free-standing (001)-cut membrane of rutile-structured TiO$_{2}$ (P42/mnm) comprising 7 cationic layers, no adsorbates by HSE06 on r2SCAN+rVV10 geometries (remark: not checked against measurements; the k-mesh can miss a band edge) => electron affinity (from the bulk band edge, mean of both faces) 2.96 eV
free-standing ZrO$_{2}$ slab (parent phase: polar orthorhombic Pca21, orientation: (111), cation layers: 5), polar direction c, 46 Å² surface cell with 1 H⁺ attached to the negative face and 1 Cl⁻ to the positive face by one-shot HSE06 on r2SCAN+rVV10 orbitals and geometries (remark: not checked against measurements; sensitive to the arrangement of H; the k-mesh can miss a band edge) => electron affinity (from the bulk band edge, polarization's positive face) 2.89 eV, electron affinity (from the bulk band edge, polarization's negative face) 1.61 eV
slab model of the monoclinic Hf$_{0.5}$Zr$_{0.5}$O$_{2}$ (010) surface (P21/c, free-standing, 5 cation layers), bare, with alternating planes of hafnium and zirconium by r2SCAN+rVV10 (remark: not checked against measurements; it may have no barrier to the lower form; only metastable; the k-mesh can miss a band edge) => electron affinity (from the bulk band edge, face with the higher vacuum level) 3.89 eV, electron affinity (from the bulk band edge, face with the lower vacuum level) 3.71 eV
a free-standing (011) film of 4 cation layers cut from polar orthorhombic (Pca21) HfO2, polar axis c, with 1 × (F⁻ added on the positive face and O replaced by F on the negative face) per 37 Å² cell by r2SCAN+rVV10 (remark: not checked against measurements; the k-mesh can miss a band edge) => electron affinity (from the bulk band edge, polarization's positive face) 3.63 eV, electron affinity (from the bulk band edge, polarization's negative face) 1.74 eV
a free-standing (0001) film of 8 cation layers cut from α (corundum, R-3c) Al2O3, indexed on a 4.8 × 4.8 × 13.0 Å cell, with 3 H2O taken up on each face per 20 Å² cell by r2SCAN+rVV10 (remark: not checked against measurements; the lowest empty level may be a vacuum state; sensitive to the arrangement of H; the k-mesh can miss a band edge) => electron affinity (mean of both faces) 0.60 eV, calculated band gap (counting any surface states) 4.89 eV